DFT results

compound; space group; theory; result; experiment
thallium copper titanium sulfide (Tl2Cu2TiS4); No. 132; DFT (r2SCAN); "density ρ 5.92 g/cc; energy above the lowest-energy combination of other phases -44 meV per atom; atomisation energy per atom 4.00 eV per atom"; -
Lu3RuAl5; P-62m; DFT (r2SCAN); volume 19 A^3/atom; -
barium manganese oxide (Ba4Mn3O10); No. 64; DFT (r2SCAN); volume 14 A^3/atom; -
C40 chromium disilicide; -; DFT (r2SCAN); enthalpy of formation -0.2 eV per atom; formation enthalpy -24 kcal/mol (C40)